{"formula": "In2(CN2)3", "sg": "R-3c", "case": "O_N", "xc": "r2SCAN with HSE06 band edges", "remark": "further charges may be stable", "number of unpaired electrons (q = +1)": 0.00, "number of unpaired electrons (q = 0)": 1}
{"formula": "ordered ZnSe0.5S0.5", "sg": "P-4m2", "case": "S_i", "xc": "r2SCAN with HSE06 band edges", "number of unpaired electrons (q = +1)": 1, "number of unpaired electrons (q = 0)": 0.00, "number of unpaired electrons (q = -2)": 0.00}
{"formula": "cristobalite-like germanium diselenide", "sg": "I-42d", "case": "As_Se", "xc": "r2SCAN+rVV10 with HSE06 band edges", "number of unpaired electrons (q = +1)": 0.00, "number of unpaired electrons (q = 0)": 1, "number of unpaired electrons (q = -1)": 0.00}
{"formula": "ordered CuIn0.5Ga0.5TeSe", "sg": "C2", "case": "Va_Ga", "xc": "r2SCAN+rVV10 with HSE06 band edges", "remark": "further charges may be stable", "number of unpaired electrons (q = -2)": 1, "number of unpaired electrons (q = -3)": 0.00}
{"formula": "Cs5BiMo4O16", "sg": "C2/c", "case": "N_O, 8f (0.19, 0.37, 0.26)", "xc": "r2SCAN with HSE06 band edges", "number of unpaired electrons (q = +2)": 1, "number of unpaired electrons (q = +1)": 0.00, "number of unpaired electrons (q = 0)": 1, "number of unpaired electrons (q = -1)": 0.00}
{"formula": "CsCa(N3)3·H2O", "sg": "P-1", "case": "Va_H, Wyckoff position 2i (0.03, 0.54, 0.31)", "xc": "r2SCAN with HSE06 band edges", "remark": "further charges may be stable", "number of unpaired electrons (q = 0)": 1, "number of unpaired electrons (q = -1)": 0.00}
{"formula": "La3BO3N2", "sg": "Pnma", "case": "B vacancy", "xc": "r2SCAN with HSE06 band edges", "number of unpaired electrons (q = +3)": 0.00, "number of unpaired electrons (q = +2)": 1, "number of unpaired electrons (q = +1)": 0.00, "number of unpaired electrons (q = 0)": 1, "number of unpaired electrons (q = -1)": 0.00, "number of unpaired electrons (q = -3)": 0.00}
{"formula": "rutile germanium dioxide", "sg": "P4_2/mnm", "case": "Mn_Ge", "xc": "r2SCAN with HSE06 band edges", "number of unpaired electrons (q = 0)": 3, "number of unpaired electrons (q = -1)": 4}
{"formula": "Ba2TiSnO6", "sg": "Fm-3m", "case": "Va_Ba", "xc": "r2SCAN with HSE06 band edges", "number of unpaired electrons (q = +2)": 0.00, "number of unpaired electrons (q = -1)": 1, "number of unpaired electrons (q = -2)": 0.00}
{"formula": "ordered Ga0.25Al1.75O3", "sg": "R-3", "case": "Va_Al, 18f (0.0, 0.5, 0.15)", "xc": "r2SCAN with HSE06 band edges", "number of unpaired electrons (q = -2)": 1, "number of unpaired electrons (q = -3)": 0.00}
{"formula": "Ruddlesden–Popper Ba3Zr2O7", "case": "Va_Ba, crystallographic site 4e, x/a = 0, y/b = 0, z/c = 0.19", "xc": "r2SCAN with HSE06 band edges", "number of unpaired electrons (q = +3)": 1, "number of unpaired electrons (q = +2)": 0.00, "number of unpaired electrons (q = -1)": 1, "number of unpaired electrons (q = -2)": 0.00}
{"formula": "CuZn3InS5", "sg": "P1", "case": "Cu_Zn, site 1a: 0.99 0.4 0.79", "xc": "r2SCAN with HSE06 band edges", "remark": "further charges may be stable", "number of unpaired electrons (q = 0)": 1, "number of unpaired electrons (q = -1)": 0.00}